Q: What does DFT (r2SCAN) give for a dilute As dopant in Sb1 Sc1 Se1 (space group P4/nmm, tetragonal) (remark: it replaces Se; with a chemical potential of -1.79 eV for the replaced atom)?
A: The solution energy E_sol (elemental solute reference) is -1.13 eV.

Q: What does DFT (r2SCAN) give for a dilute Ga dopant in FeB-type hafnium monosilicide (remark: it replaces Si; with a chemical potential of -0.93 eV for the replaced atom)?
A: The solution energy E_sol (elemental solute reference) is -0.59 eV.

Task: estimate the DFT (r2SCAN) result for a dilute Al dopant in antiperovskite tetramanganese nitride (space group Pm-3m, cubic) (remark: it replaces Mn; with a chemical potential of -0.04 eV for the replaced atom).
Answer: solution energy E_sol (elemental solute reference) -0.44 eV

Q: What does DFT (r2SCAN) give for a dilute Ru dopant in molybdenum mononitride (MoN) (space group P6_3/mmc, hexagonal) (remark: it replaces Mo; with a chemical potential of 0.0 eV for the replaced atom)?
A: The solution energy E_sol (elemental solute reference) is 1.78 eV.

Task: estimate the DFT (r2SCAN) result for a dilute Sn dopant in Bi1 Ni1 Zr1 (space group F-43m, cubic) (remark: it replaces Bi; with a chemical potential of -0.38 eV for the replaced atom).
Answer: solution energy E_sol (elemental solute reference) -1.70 eV

Q: What does r2SCAN+rVV10 give for a dilute Cu dopant in cubic antiperovskite Ba3SnO (remark: it replaces Sn; with a chemical potential of -2.71 eV for the replaced atom)?
A: The solution energy E_sol (elemental solute reference) is 0.83 eV.

Task: estimate the DFT (r2SCAN) result for a dilute Si dopant in B9 N1 Sc1 (space group R-3m, rhombohedral) (remark: it replaces Sc; with a chemical potential of -3.3 eV for the replaced atom).
Answer: solution energy E_sol (elemental solute reference) 1.76 eV

Task: estimate the DFT (r2SCAN) result for a dilute Al dopant in pentatitanium trisilicide (Ti5Si3) (space group P6_3/mcm, hexagonal) (remark: it replaces Si; with a chemical potential of -2.13 eV for the replaced atom).
Answer: solution energy E_sol (elemental solute reference) -0.76 eV

Q: What does DFT (r2SCAN) give for a dilute As dopant in dicobalt boride (Co2B) (space group I4/mcm, tetragonal) (remark: it replaces B; with a chemical potential of -0.57 eV for the replaced atom)?
A: The solution energy E_sol (elemental solute reference) is 1.90 eV.

Task: estimate the DFT (r2SCAN) result for a dilute Cu dopant in divanadium carbide (V2C) (space group P-3m1, trigonal) (remark: it replaces V; with a chemical potential of -0.28 eV for the replaced atom).
Answer: solution energy E_sol (elemental solute reference) 2.37 eV

Task: estimate the DFT (r2SCAN) result for a dilute P solute in LiTbGe (space group P-62m) (remark: it replaces Ge; with a chemical potential of -2.46 eV for the replaced atom).
Answer: solution energy E_sol (elemental solute reference) -3.68 eV

Task: estimate the DFT (r2SCAN) result for a dilute Si dopant in diamond cubic tin (remark: it replaces Sn).
Answer: solution energy E_sol (elemental solute reference) 0.53 eV, dissolution enthalpy under solute-saturated conditions 0.53 eV and ΔV -17.9 Å³ per solute atom